Computed values

Formula  Space group  Case  experiment  Theory  Result
orthorhombic perovskite scandium aluminate  -  -  shear modulus = 140 GPa (perovskite, isotropic aggregate), longitudinal speed of sound = 10.08 km/s (perovskite, isotropic aggregate), transverse speed of sound = 4.86 km/s (polycrystal, bulk density 4.15 g/cm3)  DFT-HSE06  Hill shear modulus 131.1 GPa; isotropic Young's modulus in the Voigt–Reuss–Hill (VRH) scheme 330.1 GPa; Poisson's ratio (Voigt–Reuss–Hill average) 0.259; polycrystalline P-wave velocity 9.677 km s⁻¹; aggregate shear-wave velocity VS 5.517 km s⁻¹; Debye temperature ΘD from the average sound velocity 869.6 K
AlBAs2(11-20) surface  R3m, no. 160  9.2 Å slab  -  r²SCAN+D3(BJ)  CBM depth below vacuum 4.46 eV
Ir6Nb7(10-11) surface  R-3m, no. 166  13.4 Å slab  -  r²SCAN+rVV10  surface formation energy 3.16 J m⁻²
L10 PtNi  P4/mmm, no. 123  W substituting for Ni, 1 of 16 replaced  -  r²SCAN+rVV10  electronic DOS in a window of about ±0.4 eV centered on the Fermi energy 0.998 states/eV per atom; spin polarisation of the electronic states near the Fermi level -57.93 %; net magnetic moment of the simulation cell (spin only) 17.74 Bohr magnetons; largest on-site spin moment 1.009 Bohr magnetons